Simulation summary

crystal; method; work of separation [J/m²]; shortest distance across [Å]; contact potential [eV]
Cmcm VB(010) on I4/mmm TiAl3(001); r2SCAN+rVV10; 4.43; 2.37; -0.433